{"compound": "gaseous GaCl2(SMe)", "system": "name: dichloro(methanethiolato)gallium", "method": "ωB97M-V//ωB97X-D3(BJ)", "Ga 4s share of the extra electron's orbital in the relaxed anion [%]": 32, "Ga 4p share of the extra electron's orbital in the relaxed anion [%]": 23, "Cl 3p share of the extra electron's orbital in the relaxed anion [%]": 19, "S 3p share of the extra electron's orbital in the relaxed anion [%]": 18, "share of the extra electron's orbital in the relaxed anion that lies outside the free atoms' occupied shells [%]": 8, "root-mean-square radius of the extra electron's orbital in the relaxed anion [Å]": 2.2}